[r2SCAN, against HSE06's band edges] YZnAsO (R-3m), hydrogen interstitial: defect formation energy of interstitial hydrogen in the +1 charge state for E_F at the top of the valence band = 1.70 eV
[r2SCAN, against HSE06's band edges] BeCN2 (Cmc2_1), hydrogen interstitial: defect formation energy of interstitial hydrogen in the +1 charge state for E_F at the top of the valence band = -0.45 eV
[the study of a defect (r2SCAN+rVV10, against HSE06's band edges)] CuBS2 (Pca2_1), hydrogen interstitial: defect formation energy of interstitial hydrogen in the +1 charge state for E_F at the top of the valence band = 1.14 eV, defect formation energy (DFE) with E_F at the center of the band gap, under defect-favoring growth conditions = 1.67 eV
[the study of a defect (r2SCAN+rVV10, against HSE06's band edges)] PbSnI6 (P-3m1), hydrogen interstitial: defect formation energy of interstitial hydrogen in the +1 charge state for E_F at the top of the valence band = 0.55 eV
[r2SCAN, against HSE06's band edges] indium nitride (F-43m), hydrogen interstitial: defect formation energy of interstitial hydrogen in the +1 charge state for E_F at the top of the valence band = -0.11 eV
[r2SCAN+rVV10, against HSE06's band edges] Be4PoSe3 (Pmn2_1), hydrogen interstitial: defect formation energy of interstitial hydrogen in the +1 charge state for E_F at the top of the valence band = 2.19 eV
[r2SCAN, against HSE06's band edges] MgHfN2 (I4_1/amd), hydrogen interstitial: defect formation energy of interstitial hydrogen in the +1 charge state for E_F at the top of the valence band = 0.04 eV
[r2SCAN, against HSE06's band edges] CaIn2P2 (P6_3/mmc), hydrogen interstitial: defect formation energy of interstitial hydrogen in the +1 charge state for E_F at the top of the valence band = 1.41 eV